Calculated properties

With DFT-r2SCAN, we obtain for a (011)-oriented orthorhombic Nb$_{6}$Si$_{5}$ surface (Ibam, No. 72) a surface energy σ of 2.07 J m⁻².
With r2SCAN+rVV10, we obtain for the (103) surface of CaCu2Si2 (I4/mmm) a surface energy σ of 1.40 J m⁻².
Calculations on a (010)-oriented monoclinic LiErW$_{2}$O$_{8}$ surface (P2/c, No. 13) with DFT-r2SCAN yield a surface energy σ of 0.58 J m⁻².
Calculations on the (116) surface of Ag2CuSbSe4 (I-42m) with r2SCAN+rVV10 (remark: perhaps lowered by a distortion) yield a surface energy σ of 0.46 J m⁻².
With r2SCAN+rVV10, we obtain for a (103)-oriented tetragonal ordered Mg$_{0.75}$Cd$_{0.25}$S surface (I$\bar{4}$2m, No. 121) a surface energy σ of 0.90 J m⁻².
Calculations on a (113)-oriented tetragonal Pt$_{5}$AgSi surface (P4/mmm, No. 123) with DFT-PBEsol yield a surface energy σ of 1.78 J m⁻².
With r2SCAN+rVV10, we obtain for a (11$\bar{2}$0)-oriented trigonal ordered Mg$_{0.8}$Cd$_{0.2}$Te surface (P3m1, No. 156) a surface energy σ of 0.42 J m⁻².
Calculations on a (114)-oriented tetragonal Hf$_{4}$ZnGa$_{11}$ surface (P4mm, No. 99) with DFT-r2SCAN yield a surface energy σ of 1.22 J m⁻².
With r2SCAN+rVV10, we obtain for a (10$\bar{1}$1)-oriented rhombohedral K$_{2}$Si surface (R$\bar{3}$m, No. 166) a surface energy σ of 0.27 J m⁻².
With DFT-r2SCAN, we obtain for a (101)-oriented orthorhombic ordered TiGe$_{0.25}$Si$_{1.75}$ surface (I2$_{1}$2$_{1}$2$_{1}$, No. 24) a surface energy σ of 1.92 J m⁻².
With DFT-r2SCAN, we obtain for a (112)-oriented tetragonal MoZnAl$_{2}$ surface (I4/mmm, No. 139) a surface energy σ of 1.94 J m⁻².
With r2SCAN+rVV10, we obtain for a (20$\bar{1}$)-oriented monoclinic ordered ZnSiAs$_{0.5}$P$_{1.5}$ surface (C2, No. 5) a surface energy σ of 1.17 J m⁻².
Calculations on the (110) surface of Zn16PbSi16Sb31 (C2) with DFT-r2SCAN yield a surface energy σ of 0.65 J m⁻².
With DFT-r2SCAN, we obtain for a (1$\bar{1}$1)-oriented triclinic Ba$_{17}$HgCr$_{12}$S$_{36}$ surface (P1, No. 1) (remark: may be polar) a surface energy σ of 0.63 J m⁻².
Calculations on the (112) surface of AgAu5Al (P4/mmm) with DFT-r2SCAN yield a surface energy σ of 0.92 J m⁻².
With DFT-r2SCAN, we obtain for a (101)-oriented orthorhombic Pd$_{6}$Si surface (Cmcm, No. 63) a surface energy σ of 1.59 J m⁻².
Calculations on the (21-31) surface of Cd2GeO4 (R-3) with DFT-r2SCAN yield a surface energy σ of 0.78 J m⁻².
With DFT-r2SCAN, we obtain for a (100)-oriented tetragonal Ca$_{2}$LaGeN surface (P4/mmm, No. 123) a surface energy σ of 0.96 J m⁻².
With DFT-r2SCAN, we obtain for a (100)-oriented monoclinic Cu$_{6}$Al$_{5}$ surface (Cm, No. 8) a surface energy σ of 1.35 J m⁻².
Calculations on the (201) facet of ordered CdGeSb₀.₅As₁.₅ (C2, monoclinic) with r2SCAN+rVV10 yield a surface energy σ of 0.66 J m⁻².
Calculations on a (10$\bar{1}$)-oriented triclinic Hg$_{7}$In$_{32}$IrSe$_{24}$ surface (P1, No. 1) with r2SCAN+rVV10 yield a surface energy σ of 0.46 J m⁻².
Calculations on a (110)-oriented cubic Ta$_{4}$Fe$_{2}$N surface (Fd$\bar{3}$m, No. 227) with DFT-r2SCAN yield a surface energy σ of 2.95 J m⁻².
With DFT-r2SCAN, we obtain for a (001)-oriented orthorhombic dititanium nitride surface (Cmcm, No. 63) (another cut) a surface energy σ of 2.05 J m⁻².
With r2SCAN+rVV10, we obtain for the (11-20) surface of Na6MnTe4 (P63mc) a surface energy σ of 0.36 J m⁻².
With DFT-r2SCAN, we obtain for the (100) surface of MgO (Fm-3m) a surface energy σ of 1.09 J m⁻². Measurements on it find a surface energy of 1.2 J/m² (periclase, single crystal, (100) face, 298 K, cleavage).
With DFT-r2SCAN, we obtain for a (11$\bar{2}$0)-oriented rhombohedral Bi$_{3}$InO$_{6}$ surface (R$\bar{3}$, No. 148) a surface energy σ of 0.28 J m⁻².
Calculations on a (201)-oriented orthorhombic barium bromoiodide surface (Pnma, No. 62) with r2SCAN+rVV10 yield a surface energy σ of 0.39 J m⁻².
Calculations on a (102)-oriented tetragonal pentaniobium trisilicide surface (I4/mcm, No. 140) with DFT-r2SCAN yield a surface energy σ of 2.55 J m⁻².
Calculations on the (001) surface of Cd2SeS (P-4m2) with DFT-r2SCAN yield a surface energy σ of 0.54 J m⁻².
Calculations on the (211) surface of Ru16AlSi15 (Fm-3m) with DFT-r2SCAN yield a surface energy σ of 2.17 J m⁻².
With DFT-r2SCAN, we obtain for the (10-12) surface of TiV8W3 (P3m1) a surface energy σ of 3.13 J m⁻².
Calculations on the (-211) surface of lanthanum holmium silver oxide La₇HoAg₈O₁₆ (P-1, no. 2) with DFT-r2SCAN yield a surface energy σ of 0.58 J m⁻².